- TlUTeO6 [Imma]: DFT (r2SCAN) ΔH_f -2.01 eV atom⁻¹
- intermetallic BaRhSn4 [Cmcm]: DFT (r2SCAN) ΔH_f -0.51 eV atom⁻¹
- FrV2SbO8 [P-3]: DFT (r2SCAN) ΔH_f -2.25 eV atom⁻¹
- K4Mo5O15(SeO3)2·2H2O [C2]: DFT (r2SCAN) ΔH_f -1.81 eV atom⁻¹
- europium osmium hydride Eu2OsH6 [Fm-3m]: DFT (r2SCAN) ΔH_f -0.67 eV atom⁻¹
- barium titanium telluride BaTiTe3 [P63/mmc]: r²SCAN+rVV10 ΔH_f -1.28 eV atom⁻¹
- intermetallic Ca3Co4Ga4 [I-43m]: DFT (r2SCAN) ΔH_f -0.29 eV atom⁻¹
- intermetallic BaMg2PtGa [I4mm]: DFT (r2SCAN) ΔH_f -0.57 eV atom⁻¹
- intermetallic Ca2AgIn8 [P4/mmm]: DFT (r2SCAN) ΔH_f -0.32 eV atom⁻¹
- yttrium chromium antimonide Y6CrSb2 [P-62m]: r²SCAN+rVV10 ΔH_f -0.66 eV atom⁻¹
- Sc2CoCu [P4/mmm]: DFT (r2SCAN) ΔH_f -0.29 eV atom⁻¹
- intermetallic ScMn2Al10 [Cmcm]: DFT (r2SCAN) ΔH_f -0.26 eV atom⁻¹